Simulation summary

Within HSE06 on r2SCAN geometries, an H atom (of a hydroxyl; nearest O at 0.971 and 2.05 Å; its O has Zn at 2.07 Å (which has 4 O), Zn at 2.07 Å (4 O), In at 2.45 Å (4 O)) at interstitial H (charge -1; as a hydroxyl; nearest metals Zn at 2.4 Å, Zn at 2.4 Å, Ga at 2.8 Å, In at 2.9 Å and Ga at 3.0 Å) in a-InGaZnO (In:Ga:Zn = 2:1:1) (remark: such values missed their lab check, which had only other elements; a learned potential made the glass; it may ionize in a larger cell; metals trap two of the electrons, and in HSE06 such forms are almost never as stable as charge +1) is found to have a C_Q (e²qQ/h) of ²H of 0.282 MHz and an electric-field-gradient (EFG) asymmetry η of 0.04.
An H atom (neighbours In at 1.73 Å (which has 5 O); nearest O at 2.46 and 2.49 Å) at interstitial H (charge -1; as H on metal; nearest metals In at 1.7 Å, Ga at 2.4 Å, Ga at 2.9 Å, In at 2.9 Å and In at 3.2 Å) in a-InGaZnO (In:Ga:Zn = 3:1:1) was studied in r2SCAN meta-GGA (remark: such values missed their lab check, which had only other elements; a learned potential made the glass; usually not the lowest form at this charge), where its C_Q (e²qQ/h) of ²H equals 0.063 MHz and its electric-field-gradient (EFG) asymmetry η equals 0.06.